DFT results

Q: What does HISS give for nitrogen substituting for oxygen in amorphous InGaZnO4 with a low density of 5.53 g/cm³ (threefold O site in the pristine host with Zn at 1.96 Å and In at 2.05 and 2.07 Å, E_F = E_C, ½N2 and ½O2 as references) (remark: a learned potential made the glass; not checked against measurements, and a related check on crystals missed; one site in one model; includes a lasting rearrangement of the glass)?
A: The formation energy (charge +1) is 6.58 eV.

Task: estimate the rev-vdW-DF2 result for Mo(111) with adsorbed MoN (remark: this method missed its lab check).
Answer: formation energy (against Mo(s), NH3(g) and H2(g)) -0.21 eV

Task: estimate the optB88-vdW//rev-vdW-DF2 result for Ru(10-11) with adsorbed CH2C(C)O (remark: the same calculation in rev-vdW-DF2 missed its lab check).
Answer: formation energy (against CH4(g), H2O(g) and H2(g)) 2.61 eV

Task: estimate the rev-vdW-DF2 result for Ir(211) with adsorbed CH3O (remark: this method missed its lab check).
Answer: formation energy (against CH4(g), H2O(g) and H2(g)) 0.26 eV